An O atom (bonded to 1 In and 2 Ga; 2.78 Å from the defect) at interstitial H (charge -1; as H on metal; nearest metals Ga at 1.5 Å and In at 3.3 Å) in InGaZnO4 (amorphous, low density, 4.75 g/cm³) was studied in r2SCAN (remark: not checked against measurements; a learned potential made the glass; usually not the lowest form at this charge; without the cell's charged background, about 0.2 eV higher per unit of positive charge; with the core hole its sign may differ), where its initial-state O 1s binding-energy shift (relative to its element's mean in the defect-free film) equals 0.39 eV and its initial-state O 1s binding-energy shift (relative to the same atom without the defect) equals -0.10 eV.